| Compound | System | Functional | Remark | Result |
|---|---|---|---|---|
| alpha-aluminium oxide | N_O–Cl_O center, in its lowest form at each charge | DD-r2SCAN | not checked against measurements | lowest principal value of the force dipole tensor at defect charge q = 0 (positive when it dilates the crystal) 15.6 eV; middle principal value of the elastic dipole tensor Pij at q = 0 (positive = expands the crystal) 24.3 eV; elastic dipole tensor, max. principal value (q = 0, > 0 for expansion) 31.5 eV |
| one Zr dopant at a first-layer Mo lattice site of the Mo(111) slab | - | rev-vdW-DF2 | this method missed its lab check on pure metals | E_sub (Zr replacing Mo, solid Zr and Mo as references) -1.06 eV; segregation energy relative to the equivalent site 5.2 Å below the surface (negative if this site is favored) -1.12 eV |